First-principles data

According to PBE, PtPd2 [I4/mmm] has a mean atomic volume of 15.4 Å³/atom.
At the PBE level, Ni9Al3C [P4/mmm] shows a magnetization M of 0.00 Bohr magnetons per atom.